r2SCAN on HSE06 geometries run on diamond cubic silicon (Fd-3m, #227), substitutional gallium complexed with substitutional zinc, charge 0, spin 1/2, about Cs symmetry, nucleus: Si with 3 Si at 2.32 to 2.36 Å and 1 Zn at 2.39 Å, with the most spin, mean of 2 alike (remark: probably depends on the cell's size; the isotropic part lacks core polarization) finished: ²⁹Si isotropic hyperfine coupling constant = -37.3 MHz, b(²⁹Si) (A∥ = a + 2b) = -14.6 MHz
r2SCAN on HSE06 geometries run on 3C-silicon carbide (F-43m, #216), vacancy on the carbon sublattice complexed with hydrogen at an interstitial site, 3C polytype, charge 0, spin 1/2, about C2v symmetry, nucleus: Si with 3 C at 1.88 to 1.97 Å, 3.18 Å from the atom with the most spin, mean of 2 alike (remark: the isotropic part lacks core polarization) finished: ²⁹Si isotropic hyperfine coupling constant = 7.39 MHz, b(²⁹Si) (A∥ = a + 2b) = 1.11 MHz